Simulation summary

Within LDA, fcc iridium is found to have a K0 of 381 GPa. In experiments on it, the bulk modulus is 355 GPa (fcc).
Within PBE+D3(BJ), ZrSnS4 (P2/m) is found to have a K0 of 36 GPa.